Simulation summary

Br-loss channel forming NiO⁻ in DEA to gaseous NiOBr by CCSD(T)//ωB97X-D3(BJ) (remark: not checked against measurements; a ground state's spin is unsure) → 0 K thermochemical threshold energy 1.34 eV
the aqueous cleavage of the B-O bond of [B(OH)3-OSiH3]⁻ (a cluster model of borosilicate glass) by acid hydrolysis with H3O⁺, 3 further explicit waters, etchant at 1 mol/L, dissociative path by ωB97M-V/SMD//B3LYP-D4 (remark: this method missed its lab check) → electronic energy of the reactant complex relative to the isolated reactants -88.3 kJ/mol, electronic energy of the first transition state relative to the separated reactants (B-O breaks) -65.1 kJ/mol, electronic energy of the intermediate relative to the separated reactants (with the bond broken and nothing in its place) -104.4 kJ/mol, electronic energy of the second transition state (formation of the B–O bond) with respect to the isolated reactants -69.1 kJ/mol, product complex (PC) electronic energy relative to infinitely separated reactants -75.8 kJ/mol
amorphous In-Ga-Zn oxide (In:Ga:Zn = 2:1:1), O atom (bonded to 3 In at 2.04 to 2.09 Å), defect-free, quenched sample 3 by HSE06 on r2SCAN geometries (remark: such values missed their lab check; a learned potential made the glass) → ¹⁷O quadrupole coupling C_Q (eQV_zz/h) 6.29 MHz
zinc- and niobium-codoped wurtzite GaN, with 25% and 12.5% of cation sites occupied, respectively, stress-free, one quasi-random Ga30Zn12Nb6N48 cell, lowest unconstrained path found for polarization reversal in 48 formula units by PBEsol (remark: not checked against measurements) → energy barrier for polarization reversal 80.8 meV per formula unit
a-HfO2 functionalized with OH at 6.7 groups/nm², O atom (in CO2; bonded to C; accepting an H bond from O) of reacted CO2 (turned into CHO3 (with OH from the slab, on Hf)), coverage 0.84 per nm² by HSE06 ΔSCF on r2SCAN+rVV10 geometries (remark: not checked against measurements; one small patch, and a learned potential made the glass; other products may be lower) → ΔEB(O 1s) relative to C-bonded O in CO2 gas -5.55 eV
bare Si0.75Ge0.25(001)-2×1 surface, epitaxially strained to silicon (−1.0%), reaction PH3(g) → PH2* + H* (dissociative adsorption) at the two atoms of one dimer (bare Si and bare Si), 2.36 nm² cell by r2SCAN+rVV10 (remark: this method missed its lab check on barriers; one random arrangement of the alloy) → activation barrier relative to the adsorbed state 0.88 eV, transition state energy with respect to the isolated reactants -0.52 eV, activation energy for the back reaction 1.80 eV
first intermediate in the aqueous cleavage of the Si-N bond of SiF3-N(SiH3)2 (a cluster model of silicon nitride) by water (helped by NH4⁺), 3 further explicit waters, etchant at 1 mol/L, associative path; at this point: adduct by B3LYP-D4/C-PCM → Si–N(leaving group) distance 1.734 Å, length of the new Si-O bond 1.734 Å, angle between the newly bound group and the leaving group at the reaction center 123 °
otherwise clean Si(001)-2×1 with one C atom at the nearest like top-layer site not bonded to the site, reaction SiH3* → SiH2* + H* (decomposition of an adsorbed fragment; the group's H moves to a surface Si atom that is three or more bonds from its site, and its Si atom bonds to a surface Si atom that is bonded to its site) at the two atoms of one dimer (Si-SiH3 and Si-H), 2.36 nm² cell by r2SCAN+rVV10 (remark: this method missed its lab check on barriers; a bare dimer is flat rather than buckled in some state; a lower path may exist; a spin crossing wasn't calculated; a structure isn't fully relaxed; its electronic state is in doubt; the product isn't quite the equation's) → Ea,rev (from an intermediate) 0.40 eV
a-In2O3, O atom (bonded to 4 In; 2.54 Å from the defect) at an O vacancy (charge 0; the missing O was bonded to 4 In; nearest metals In at 1.6 Å, In at 1.8 Å, In at 2.2 Å, In at 2.5 Å and In at 3.6 Å) by r2SCAN (remark: not checked against measurements; a learned potential made the glass; with the core hole its sign may differ) → O 1s BE shift (initial state only) vs. mean O BE of the defect-free film 0.44 eV, change in the atom's initial-state O 1s binding energy on introducing the defect 0.19 eV
gaseous Ga(Me-amd), name: (N,N'-dimethylacetamidinato)gallium by ωB97M-V//ωB97X-D3(BJ) (remark: not checked against measurements; the ion is at best metastable) → vertical detachment energy (VDE) of the structurally rearranged anion 0.22 eV
orthorhombic Pca2_1 ZrO2 with Y and Ce on 6.25% and 3.12% of the cation sites and compensating V_O on 1.56% of the O sites, stress-free, one quasi-random Zr29Y2CeO63 cell, uniform polarization reversal with oxygen crossing the cation planes, through Pbcm by r2SCAN (remark: the same calculation in r2SCAN+rVV10 missed its lab check; real films switch at far lower fields) → intrinsic switching field from the maximum slope of the energy path, forward 14.3 MV/cm, Ec,int from the path's maximum slope, backward direction 17.2 MV/cm
hydrogenated amorphous silicon carbide (SiC:H) with 42% H (modelled as Si40C44H60), reaction Si-H + HF → Si-F + H2 of one molecule with one Si-H bond, at one 1.49 Å bond picked for a low transition state, with the attacked Si bonded to H at 1.49, C at 1.86, C at 1.90 and C at 1.92 Å, and the leaving H to 1 Si by r2SCAN+rVV10 (remark: barely checked against measurements; the glass is a bond-switching model; probably about 0.2 eV too low, to judge by coupled cluster on molecules) → barrier height ΔE‡ relative to the infinitely separated molecule and glass 0.76 eV, activation barrier ΔE‡ referenced to the molecule's most stable precursor state at the bond 1.18 eV
C54 TiSi2 (Fddd), Hf on Ti's site by PBEsol (remark: not checked against measurements) → algebraically smallest eigenvalue of Pij, the elastic dipole tensor (positive if the crystal expands) 5.0 eV, middle principal value of the elastic dipole tensor Pij (positive = expands the crystal) 6.3 eV, largest principal value of the elastic dipole tensor (positive for lattice expansion) 6.7 eV
clean tungsten (110) surface, tris(dimethylamino)silane adsorbed on a full inhibitor layer of butanethiol (bound by BuSH → C4H9* + S* + ½ H2; 2.7 per nm²), less one molecule per cell,, 1.48 nm² cell, gas at 10 Pa by transition-state theory on optB88-vdW//r2SCAN+rVV10 (remark: not checked against measurements; with estimated vibrations) → log10(θ) at adsorption-desorption equilibrium for the intact molecule, 250 °C, reactions ignored -4.6
P42/nmc tetragonal ZrO2, Ga on 12.5% of cation sites, compensating O vacancies on 3.12% of O sites, clamped to the polar phase's (111) plane at +2% biaxial strain, in its own lowest orientation, one quasi-random Zr28Ga4O62 cell by LDA (remark: not checked against measurements; the tetragonal cell is distorted, and is tetragonal only on average) → smallest pseudocubic lattice constant 5.058 Å, intermediate pseudocubic lattice parameter 5.063 Å, longest pseudocubic lattice parameter 5.162 Å
β-Ga2O3 (C2/m, No. 12), Va_Ga-Ge_Ga, charge 0, spin 1, on the Ga site with 4 O at a mean 1.84 Å and the Ga site with 4 O at a mean 1.84 Å, about C2h symmetry, nucleus: Ge with 6 O at 1.90 to 1.93 Å, part of the defect, 3.72 Å from the atom with the most spin by PBEsol on HSE06 geometries → nuclear quadrupole coupling constant CQ of ⁷³Ge -12.7 MHz, ∫(ρ↑ − ρ↓) dV over the atom's Voronoi cell -0.001 electrons
gas-phase dissociative electron attachment e⁻ + SeHMe → SeMe + H⁻ by PBE0-D3(BJ)//ωB97X-D3(BJ) (remark: not checked against measurements) → 0 K thermochemical threshold energy 2.50 eV
amorphous InGaZnO4 of low density (5.24 g/cm³), O atom (bonded to 2 In and 2 Ga; to 1 In and 2 Ga without the defect; 2.50 Å from the defect) at interstitial H (charge -1; as H on metal; nearest metals Ga at 1.6 Å, In at 2.0 Å, Ga at 2.9 Å, Ga at 3.1 Å and Ga at 3.1 Å) by HSE06 on r2SCAN geometries (remark: such values missed their lab check; a learned potential made the glass; usually not the lowest form at this charge) → ¹⁷O quadrupole coupling C_Q (eQV_zz/h) -2.11 MHz
gas-phase reaction Co(acac)2 → Co(CH3C(O)CHCO)(acac) + CH3, acac: acetylacetonate by rev-vdW-DF2//PBE0-D3(BJ) (remark: not checked against measurements; a ground state's spin is unsure) → 298 K enthalpy of reaction 271.0 kJ/mol
aqueous cleavage of the Hf-O bond of Hf(OH)3-OY(OH)2(H2O) (a cluster model of doped or mixed HfO2) by acid hydrolysis with H3O⁺, 3 further explicit waters, etchant at 1 mol/L, hydrolysis by ωB97M-V/SMD//B3LYP-D4 (remark: this method missed its lab check; a structure keeps a stray imaginary mode; includes the metal's uptake of water; the metal may hold too few waters; forms with a further bridge, which can be much lower, were left out) → product complex (PC) electronic energy relative to infinitely separated reactants -191.4 kJ/mol
an adlayer of atomic Ti on Al-terminated γ-TiAl(110), 1.37 nm² cell by optB88-vdW//rev-vdW-DF2 (remark: not checked against measurements; lies above a mixture of thinner and denser layers in rev-vdW-DF2) → average formation energy per adsorbed species at 4.4 per square nanometre, referred to solid titanium 0.35 eV, average formation energy per adsorbed species at 11.7 per square nanometre, referred to solid titanium 0.22 eV, average formation energy per adsorbed species at 13.1 per square nanometre, referred to solid titanium 0.19 eV, average formation energy per adsorbed species at 16.1 per square nanometre, referred to solid titanium 0.15 eV
hydrolytic Si–O bond scission of Si(CH3)3-OSi(CH3)3 by H3O⁺ in aqueous acid, 3 further explicit waters, etchant at 1 mol/L, direct path with no adduct by ωB97M-V/C-PCM//B3LYP-D4 (remark: this method missed its lab check; probably too high, as the hydronium must stay beside the bond) → ΔG(separated reactants → reactant complex) at 25 °C 38.2 kJ/mol, Gibbs free energy of the product complex relative to the separated reactants at 25 °C 49.0 kJ/mol
amorphous oxide with a metal composition of In:Ga:Zn = 4:1:1, O atom (neighbours Zn at 2.08 Å (which has 4 O), In at 2.09 Å (6 O), In at 2.11 Å (5 O), In at 2.21 Å (6 O)), defect-free, quenched sample 3, 1 eV broadening, energy scale calibrated to ZnO's measured peak by r2SCAN with half a core hole (remark: not checked against measurements; a learned potential made the glass) → maximum cross-section σ_max of the 1st of 3 O K-edge absorption peaks 1.31 Mb, cross section at the 2nd of 3 maxima in the O K-edge NEXAFS 0.76 Mb, O K-edge XANES peak cross-section (peak 3 of 3) 0.98 Mb
Ti-doped Σ3 (111)[1-10] coherent twin grain boundary of fcc Ir, substituting for Ir, 3.12 solute atoms per nm² by r2SCAN + Landauer transport (remark: this method missed its lab check on pure metals' clean boundaries; may not be converged) → additional specific resistance due to the solute 0.247 fΩ m², ASR (area-specific resistance) 0.345 fΩ m², average probability of electron reflection 39.4 %, Landauer G/A 1.142 ×10¹⁵ S/m²
clean molybdenum (110) surface, MoO2Cl2 adsorbed on a full inhibitor layer of isopropanol (bound by iPrOH → C3H7O* + ½ H2; 3.9 per nm²), less one molecule per cell,, 1.54 nm² cell, gas at 10 Pa by transition-state theory on rev-vdW-DF2//r2SCAN+rVV10 (remark: not checked against measurements; the inhibitors move aside, over an unknown barrier; with estimated vibrations) → log10(θ) at adsorption-desorption equilibrium for the intact molecule, 400 °C, reactions ignored 0.0
aqueous half-reaction [Ir(NH3)5(H2O)]⁴⁺ + e⁻ ⇌ [Ir(NH3)5(H2O)]³⁺ by r2SCAN-D4/SMD//B3LYP-D4 with no outer waters and a literature proton hydration energy (remark: the same calculation in ωB97M-V/SMD missed its lab check; the method's mean absolute error on like measurements is 0.26 V) → standard electrode potential vs SHE 2.56 V
fluorite CaF2, Na_Ca defect, in its lowest form at each charge by r2SCAN (remark: not checked against measurements) → V_rel (q = 0) 2.6 Å³
the reaction CHC* → CH* + C* on Al-terminated θ-CuAl2(001) by rev-vdW-DF2 → r‡(C–C), breaking bond 2.09 Å, modulus of the imaginary harmonic frequency of the transition structure on a rigid slab 310 cm^-1, q_Bader(ads) at the TS -3.61 e, ΔZPE‡ (forward) -0.06 eV
reaction Ru(cod)(CO)3(g) + 8 (CH3)2NNH2(g) → Ru(s) + 8 CH3NCH2(g) + 8 HCN(g) + 3 CO(g) + 14 H2(g), cod: 1,5-cyclooctadiene by ωB97M-V with measured sublimation enthalpies (remark: this method missed its lab check) → change in enthalpy on reaction, ΔH, at 298 K 12.37 eV
otherwise H-passivated (110) surface of Si, band of the Ge-Si stretch of SiH bonded to two Cl and Ge (mixed with the skeletal bend at SiH bonded to two Cl and Ge; one mode per cell) at the reacting site after the step SiH2Cl2(g) → SiHCl2* + H* (at two bonded surface atoms (bare Ge and bare Ge)), 1.3 nm² cell by r2SCAN+rVV10 (remark: the product may have lower forms) → wave number (harmonic) 331 cm^-1, harmonic wavenumber after deuteration (H → D) 319 cm^-1
atomic H adsorbed on bare NiSi(010), in the setting Pnma, whose b is the shortest axis, coverage 0.89 per nm² by r2SCAN+rVV10 (remark: the thin slab distorts; the surface is metastable, as it has a lower form) → E_def(surface) 0.08 eV, interaction energy between the deformed adsorbate and the deformed surface -3.09 eV, nonlocal vdW term of the adsorption energy -0.03 eV, change in zero-point energy upon adsorption 0.20 eV, highest normal-mode wavenumber of the adsorbate in the harmonic approximation 2089 cm^-1
process e⁻ + Rh(N2) → Rh⁻ + N2 (DEA, gas phase) by CCSD(T)//ωB97X-D3(BJ) (remark: not checked against measurements; an atom's spin-orbit lowering may be too small) → 0 K thermochemical threshold energy -0.31 eV